## cubic CuSb₂S₄ [No. 227]
r²SCAN results
absorption of a small sphere in water (400 to 700 nm): 6.3 μm²/μm³
absorption of a small sphere in water (700 to 1350 nm): 2.9 μm²/μm³

## monoclinic La₂IrZn₃ [No. 8]
r²SCAN results
absorption of a small sphere in water (400 to 700 nm): 16 μm²/μm³
absorption of a small sphere in water (700 to 1350 nm): 4.9 μm²/μm³

## hexagonal Mn₄AlGeC₂ [No. 187]
r²SCAN results
absorption of a small sphere in water (400 to 700 nm): 12 μm²/μm³
absorption of a small sphere in water (700 to 1350 nm): 3.6 μm²/μm³

## orthorhombic CaNi₆Zn₆ [No. 71]
r²SCAN results
absorption of a small sphere in water (400 to 700 nm): 19 μm²/μm³
absorption of a small sphere in water (700 to 1350 nm): 3.9 μm²/μm³

## orthorhombic TlCd₃O₄ [No. 31]
r²SCAN results
absorption of a small sphere in water (400 to 700 nm): 9.9 μm²/μm³
absorption of a small sphere in water (700 to 1350 nm): 10 μm²/μm³

## tetragonal ordered BaGa₂.₅Al₁.₅ [No. 115]
r²SCAN results
absorption of a small sphere in water (400 to 700 nm): 10 μm²/μm³
absorption of a small sphere in water (700 to 1350 nm): 4.7 μm²/μm³

## orthorhombic ordered Ta₀.₅Nb₀.₅P [No. 44]
r²SCAN results
absorption of a small sphere in water (400 to 700 nm): 10 μm²/μm³
absorption of a small sphere in water (700 to 1350 nm): 4.1 μm²/μm³

## orthorhombic Sc₃AuC [No. 74]
r²SCAN results
absorption of a small sphere in water (400 to 700 nm): 15 μm²/μm³
absorption of a small sphere in water (700 to 1350 nm): 7.7 μm²/μm³